Calculated properties

Calculations on a shorted capacitor of polar (Pca21) ZrO2 (001) between NiO2-ended LaNiO3(001) electrodes (8 cation planes thick, cubic perovskite LaNiO3 strained to fit the film, abrupt single-domain model, polarization counted from cubic fluorite) with RPBE on r2SCAN+rVV10 geometries (remark: the same calculation in r2SCAN+rVV10 missed its lab check; the electrode is strained by up to 5.7%; an electrode reconstructed; sensitive to spin; carriers spilled into the film in r2SCAN+rVV10, so barriers and fields reflect a pinned band edge, not the interface; includes any change in the interface's bonding) yield a change in electron Schottky barrier height on polarization reversal (P away from minus toward the electrode) of 0.02 eV.

With r2SCAN+rVV10, we obtain for a single Ta adatom on Co(0001) under 3% of biaxial tension (remark: not checked against measurements) a hopping barrier along the easiest diffusion direction of 0.299 eV.

Calculations on AlClF adsorbate on NiAl(100), Al-terminated with rev-vdW-DF2 yield a Bader charge on the adsorbate (net) of -0.73 e, a Δφ on adsorption at 1.0 nm² per adsorbate of 0.80 eV and a highest adsorbate normal-mode frequency (harmonic approximation) of 516 cm^-1.

Calculations on Ti–O bond cleavage in Ti(OH)F2-OTi(OH)3 (a cluster model of TiO2) by H2O2 in aqueous solution with the reagent's O–O bond left intact (3 additional explicit water molecules, 1 M etchant, pathway in which the metal first binds the incoming group) with ωB97M-V/C-PCM//B3LYP-D4 (remark: this method missed its lab check; the change with temperature is unreliable; the metal has fewer neighbors than in many solids, so may react far more easily than its film; the metal may hold too few waters; ωB97M-V's barriers on metals are below measured ones; forms with a further bridge, which can be much lower, were left out) yield a log10 of the Eyring rate constant per bond (s⁻¹) at 80 °C and 1 M etchant of 6.7.

Calculations on the aqueous cleavage of the Si-Si bond of SiHF-Si on an edge of a ten-atom cage cut from silicon and capped with H, as on a (100) face (a cluster model of silicon) by HF with H3O⁺ (3 further explicit waters, etchant at 1 mol/L, its parts already together, associative path) with ωB97M-V/C-PCM//B3LYP-D4 (remark: this method missed its lab check) yield a relative Gibbs energy of the pre-reactive complex (25 °C, separated reactants as zero) of 35.7 kJ/mol, a Gibbs free energy of the intermediate (adduct) relative to the separated reactants at 25 °C of 67.5 kJ/mol, a relative Gibbs energy of TS2 at 25 °C (Si-Si bond cleavage and 2 H transfers, separated reactants = 0) of 121.9 kJ/mol and a ΔG of the product complex vs. separated reactants (25 °C) of -63.2 kJ/mol.

Calculations on gaseous AlH2(nBu) (name: butyldihydridoaluminium) with G0W0@ωB97X-D3(BJ)//ωB97X-D3(BJ) (remark: not checked against measurements) yield an ionisation energy of occupied level 2, counted from the highest, degenerate levels grouped of 10.8 eV, an ionisation energy of occupied level 3, counted from the highest, degenerate levels grouped of 12.0 eV, an ionisation energy of occupied level 4, counted from the highest, degenerate levels grouped of 12.6 eV, an ionisation energy of occupied level 5, counted from the highest, degenerate levels grouped of 13.4 eV, an ionisation energy of occupied level 6, counted from the highest, degenerate levels grouped of 14.4 eV and an ionisation energy of occupied level 7, counted from the highest, degenerate levels grouped of 14.8 eV.

With rev-vdW-DF2, we obtain for the band of the bend of SiH bonded to three Ru (2 modes per cell) at the reacting site after the step SiH3* → SiH2* + H* (earlier: SiH4 dissociates at its bond to H) on bare Ru(0001) surface (in-plane cell area of 1.0 nm²) (remark: such values missed their lab check in r2SCAN+rVV10; other bonds also changed, which the equation doesn't show; the product may have lower forms) an intensity-weighted mean harmonic frequency of 478 cm^-1.

Calculations on gaseous SnF4(PMe3) (name: tetrafluoro(trimethylphosphine)tin) with binary-encounter-Bethe (BEB) theory on G0W0 levels//ωB97X-D3(BJ) (remark: not checked against measurements) yield a total electron-impact ionization cross section at 12 eV of 0.0866 Å², a total electron-impact ionization cross section at 15 eV of 0.798 Å², a total electron-impact ionization cross section at 20 eV of 4.64 Å², a total electron-impact ionization cross section at 30 eV of 11.2 Å², a total electron-impact ionization cross section at 50 eV of 17.3 Å² and a total electron-impact ionization cross section at 70 eV of 19.3 Å².

With harmonic transition-state theory on rev-vdW-DF2, we obtain for the reaction CH3OH* → CH2OH* + H* on Ir(111) precovered with 3.9 CO per nm² (1.03 nm² cell) (remark: this method missed its lab check on clean surfaces' barriers) a log10 kf(200 °C) in s⁻¹ of 4.6, a log10 kf(300 °C) in s⁻¹ of 6.0, a log10 kf(400 °C) in s⁻¹ of 6.9 and a log10 of the reverse rate constant in s⁻¹ at 300 °C, per site at unit coverages of 5.5.

With r2SCAN+rVV10//rev-vdW-DF2, we obtain for the reaction AlH3Cl* + Cu* → AlH2Cl* + CuH* on Al/Cu-terminated θ-CuAl2(101) (remark: the same calculation in rev-vdW-DF2 missed its lab check; the saddle is only one stage's, and another may be higher; DFT didn't follow the whole path) an activation barrier with respect to the separately adsorbed reactants of 0.37 eV.

With r2SCAN+rVV10, we obtain for polar orthorhombic (Pca21) ZrO2 with Nd on 6.25% of the cation sites and compensating vacancies on 1.56% of the O sites (clamped to the polar phase's (001) plane at +2% biaxial strain, in its own lowest orientation, one quasi-random Zr30Nd2O63 cell) (remark: not checked against measurements) a pseudocubic lattice parameter, shortest axis of 5.027 angstrom, a bpc (apc ≤ bpc ≤ cpc) of 5.185 angstrom and a pseudocubic long-axis length of 5.401 angstrom.

With r2SCAN+rVV10, we obtain for Zr(NMe2)4 adsorbed on a free monolayer of WS2 (molecular adsorbate, areal density 0.72 nm⁻²) a surface distortion energy of 0.00 eV, an E_def(adsorbate) of 0.35 eV, an adsorbate-surface interaction energy relative to the deformed fragments of -1.14 eV and a nonlocal vdW term of the adsorption energy of -0.81 eV.

Calculations on a 2-atom niobium nucleus on the graphene surface (putative global minimum, unreacted with the surface) with DFT-PBEsol (remark: the same calculation in r2SCAN+rVV10 missed its lab check) yield an island binding energy per atom with respect to well-separated adatoms (> 0 if bound) of 1.49 eV, a reaction energy for cluster(N) → cluster(N−1) + isolated adatom, all adsorbed of 2.97 eV and an E_f/atom, referenced to the bulk metal of 4.22 eV.

With DFT-HSE06, we obtain for an O vacancy near the interface of ZrO2/SiO2 on Si(001) (1.7 Å into the amorphous SiO2 from interface 3, the second interface of SiO2 with ZrO2, at a site bonded to 2 Si, Fermi level at the VBM of Si, against O2 molecules) (remark: one site in one model; includes a wider rearrangement of the stack; not converged with the cell's size; not checked against measurements) a defect formation energy in charge state +2 of 5.46 eV.

Calculations on the reaction In-O + NH3 → In-NH2 + H-O of one molecule with one In-O bond in a-InGaZnO4 (one typical site with d(In–O) = 2.19 Å, CN(attacked In) = 6 O, CN(leaving O) = 4 In, ∠In–O–In = 108°, 112° and 139° to this bond) with rev-vdW-DF2 on r2SCAN+rVV10 geometries (remark: the same calculation in r2SCAN+rVV10 missed its lab check on reaction energies; a learned potential made the glass; other bonds change too; the search is unsure in glasses with a metal; the attacked bond doesn't fully break) yield a product-state energy with the free molecule plus empty glass as the zero of energy (negative = more stable) of 2.01 eV.

With LAK on r2SCAN geometries, we obtain for an In atom (neighbours O at 2.07, 2.07, 2.11, 2.16 and 2.23 Å; nearest metal In at 3.21 Å; 4.39 Å from the defect) at an O vacancy with one H 2.4 Å away (charge 0; as H on metal; the missing O was bonded to 3 In and 1 Ga; the metals nearest to the vacant site are Ga at 1.6 Å, In at 2.3 Å, In at 2.5 Å, In at 3.6 Å and Ga at 3.8 Å) in a-In–Ga–Zn–O with cation ratio In:Ga:Zn = 3:1:1 (remark: a learned potential made the glass; it may ionize in a larger cell; this form is never the stable one in HSE06) a local s spin magnetization inside the PAW sphere of 0.004 electrons, an atomic p spin population (PAW sphere) of 0.001 electrons and an atomic d spin population ρd within the PAW radius of 0.001 electrons.

Calculations on the reaction O-H* + Si2Cl6 → O-SiCl3* + SiHCl3 (first ligand exchange; SiCl3 = trichlorosilyl) on amorphous SiO2 with 4.1 OH per nm² (1.45 nm² cell) with r2SCAN+rVV10 (remark: one patch of a glass that a learned potential made) yield a length of the newly formed Si–O bond in the product of 1.61 angstrom.

With r2SCAN-D4//ωB97X-D3(BJ), we obtain for the gas-phase protolysis SiH3N(CH3)2 + CH3CH2OH → SiH2(N(CH3)2)(OCH2CH3) + H2 (remark: the same calculation in ωB97M-V missed its lab check on activation energies) an enthalpy of activation at 298 K (singlet pathway, from separated reactants) of 92.7 kJ/mol.

With HSE06 on r2SCAN geometries, we obtain for an O atom (bonded to 4 Zn at 1.95 to 2.06 Å) in a-In-Zn-O (cation ratio In:Zn = 1:2) (quenched structure 4, no defects) (remark: such values missed their lab check; a learned potential made the glass) a ¹⁷O quadrupolar coupling constant C_Q of 2.16 MHz.

Calculations on a pair made of Sc at the Al position and a vacancy on the Al sublattice in wurtzite AlN (charge -1, spin 1, about Cs symmetry, nucleus: Al with 4 N at 1.87 to 1.89 Å, 1.89 Å from the atom with the most spin, mean of 2 alike) with r2SCAN on HSE06 geometries yield a ²⁷Al nuclear quadrupole coupling constant (NQCC) of 3.41 MHz and a Voronoi spin population of the atom of 0.002 electrons.

With DFT (LDA), we obtain for HfO2:Ti (Pca2₁, Ti on 12.5% of cation sites) (in-plane lattice fixed to the polar phase's (001) plane at +2% biaxial strain, most stable orientation of this phase, one Hf28Ti4O64 special quasirandom structure) (remark: not checked against measurements) a calculated band gap Eg (counting any defect levels) of 3.0 eV.

Calculations on GaSb (F-43m) with Se on 6.25% of the Sb sites (1.1×10²¹ cm⁻³) (periodic array of neutral dopants, at the undoped r2SCAN+rVV10 lattice, no spin-orbit coupling) with HSE06 on r2SCAN geometries (remark: this method missed its lab check) yield an optical band gap widening of the undoped host with the same number of electrons in the rigid-band model of 0.681 eV, a m*e,opt of the undoped host in the RBA at matched carrier density of 0.203 m_e and an unscreened plasma frequency ħω_p (rigid-band model of the undoped host, same electron density) of 2.73 eV.

Calculations on H3PO4-mediated Si–O bond scission in the SiO2 model cluster Si(OH)F2-OSiH3 in water (extra explicit waters: 6, etchant: 1 M, mechanism: associative) with ωB97M-V/SMD//B3LYP-D4 (remark: this method missed its lab check) yield a ΔG‡ at 25 °C (maximum rise in G from the reactants or any prior minimum) of 57.3 kJ/mol, a log10 of the Eyring rate constant per bond (s⁻¹) at 25 °C and 1 M etchant of 2.8 and a log10 of the bimolecular Eyring rate constant per bond (L mol⁻¹ s⁻¹, 25 °C, dilute limit) of 2.8.

With DFT-r2SCAN, we obtain for a pair made of S at the As position and a vacancy on the Ga sublattice in zinc-blende GaAs (M_tot = 1 μ_B at q = -1, M_tot = 0 μ_B at q = -2) (remark: such energies were too low in their lab check) a vertical optical emission energy, conduction band to defect, charge -1 before capture of 0.48 eV, a vertical optical ionization energy, electron to the conduction band, initial charge state -2 of 0.69 eV, an Eem for hole capture at q = -2 (vertical, if radiative) of 0.27 eV and a vertical photoionisation energy for hole release from charge state -1 of 0.47 eV.